## clean Cu(100), ordered monolayer of the alkyne C6H10 (R-C≡CH → RCC* + ½ H2, R = butyl), coverage 5.26 molecules nm⁻², 2 per surface cell
optB88-vdW on rev-vdW-DF2 geometries results
remark: not checked against measurements; noisy by about 0.05 eV
substrate workfunction (WF) before SAM deposition: 4.83 eV

## clean Au(111), ordered monolayer of the thiol C18H38S (R-SH → RS* + ½ H2, R = octadecyl), coverage 4.58 molecules nm⁻², 1 per surface cell
r2SCAN+rVV10 on rev-vdW-DF2 geometries results
remark: not checked against measurements; without the herringbone reconstruction
substrate workfunction (WF) before SAM deposition: 5.25 eV

## clean W(110), ordered monolayer of the phosphonic acid C12H27O3P (R-PO(OH)2 → RPO3H* + ½ H2, R = dodecyl), coverage 3.54 molecules nm⁻², 1 per surface cell
optB88-vdW on rev-vdW-DF2 geometries results
remark: not checked against measurements; noisy by about 0.05 eV
substrate workfunction (WF) before SAM deposition: 5.06 eV

## clean Mo(110), ordered monolayer of the phosphonic acid C18H39O3P (R-PO(OH)2 → RPO3* + H2, R = octadecyl), coverage 4.77 molecules nm⁻², 1 per surface cell
optB88-vdW on rev-vdW-DF2 geometries results
remark: not checked against measurements; noisy by about 0.05 eV
substrate workfunction (WF) before SAM deposition: 4.85 eV

## clean Rh(111), ordered monolayer of the thiol C18H38S (R-SH → RS* + ½ H2, R = octadecyl), coverage 5.36 molecules nm⁻², 1 per surface cell
optB88-vdW on rev-vdW-DF2 geometries results
remark: not checked against measurements; noisy by about 0.05 eV
substrate workfunction (WF) before SAM deposition: 5.47 eV

## bare Ru(0001), ordered monolayer of the sulfonic acid C4H10O3S (R-SO3H → RSO3* + ½ H2, R = butyl), 3.17 molecules per nm², 1 per cell
optB88-vdW on rev-vdW-DF2 geometries results
remark: not checked against measurements; noisy by about 0.05 eV
substrate workfunction (WF) before SAM deposition: 5.32 eV

## unmodified TiN (100) surface, ordered monolayer of the amine C12H27N (R-NH2 → RNH2*, R = dodecyl), coverage 4.48 molecules nm⁻², 2 per surface cell
optB88-vdW on rev-vdW-DF2 geometries results
remark: not checked against measurements; noisy by about 0.05 eV
substrate workfunction (WF) before SAM deposition: 3.19 eV

## clean Co(0001), ordered monolayer of the thiol C8H18S (R-SH → RS* + ½ H2, R = octyl), coverage 3.81 molecules nm⁻², 1 per surface cell
optB88-vdW on rev-vdW-DF2 geometries results
remark: not checked against measurements; noisy by about 0.05 eV
substrate workfunction (WF) before SAM deposition: 5.23 eV

## clean Ag(111), ordered monolayer of the thiol C11H24S (R-SH → RS* + ½ H2, R = undecyl), coverage 4.63 molecules nm⁻², 1 per surface cell
BEEF-vdW on rev-vdW-DF2 geometries results
remark: not checked against measurements
substrate workfunction (WF) before SAM deposition: 4.65 eV

## bare Ta(110), ordered monolayer of the carboxylic acid C5H10O2 (R-COOH → RCOO* + ½ H2, R = butyl), 4.35 molecules per nm², 1 per cell
BEEF-vdW on rev-vdW-DF2 geometries results
remark: not checked against measurements
substrate workfunction (WF) before SAM deposition: 5.01 eV

## bare Ir(111), ordered monolayer of the carboxylic acid C19H38O2 (R-COOH → RCOO* + ½ H2, R = octadecyl), 5.24 molecules per nm², 1 per cell
BEEF-vdW on rev-vdW-DF2 geometries results
remark: not checked against measurements
substrate workfunction (WF) before SAM deposition: 5.72 eV